When interstitial B in an amorphous HfO₂/amorphous SiO₂ stack between TiN(001) electrodes with 1.7 extra O per nm² (1.5 Å from the electrode's outer plane at interface 1 (with the amorphous HfO2), 8.6×10¹³ per cm²) is calculated with r²SCAN (remark: one site in one model; includes a wider rearrangement of the stack; not checked against measurements), the formation energy at the electrode's Fermi level (against α-rhombohedral B) is 1.43 eV.